Calculated properties

When ScRhPtSn [I-4m2] is calculated with PBEsol+DMFT, the largest long-lived d-shell local moment in the paramagnetic state is 0.074 μ_B, the largest equal-time local magnetic moment of any d shell is 1.160 μ_B and the quasiparticle mass renormalisation is 1.053.
When RuInS4 [P2_1/c] is calculated with PBEsol+DMFT, the largest long-lived d-shell local moment in the paramagnetic state is 0.155 μ_B, the largest equal-time local magnetic moment of any d shell is 1.378 μ_B and the quasiparticle mass renormalisation is 1.074.
When In6TaVO8 [Pmm2] (+0.8% biaxial strain in the (001) plane) is calculated with PBEsol+DMFT, the largest long-lived d-shell local moment in the paramagnetic state is 0.000 μ_B and the largest equal-time local magnetic moment of any d shell is 1.485 μ_B.
When Ni5PbSi [P4/mmm] is calculated with PBEsol+DMFT, the largest long-lived d-shell local moment in the paramagnetic state is 0.039 μ_B, the largest equal-time local magnetic moment of any d shell is 0.971 μ_B and the quasiparticle mass renormalisation is 1.344.